tetragonal SrMgBiF (space group P4/nmm) / r2SCAN+rVV10 / d_NN(Sr–F) 2.54 Å / d_NN(Mg–Bi) 2.92 Å